Calculated properties

Within r2SCAN+rVV10, the MoS2 (0001) (P63/mmc)/BaHBr (001) (P4/nmm) interface is found to have a work of separation per unit area of 0.227 J m-2, a minimum interfacial distance of 3.31 Å and a potential step due to the interface dipole of -0.289 eV.

Within r2SCAN+rVV10 with HSE06 band edges, a film of LaCu2 (10-11) (P6/mmm) on KF (100) (Fm-3m) (remark: this method failed a lab check: a barrier's change between two metals on one substrate) is found to have a Schottky barrier height for electrons of 1.04 eV and a Schottky barrier height for holes of 7.36 eV.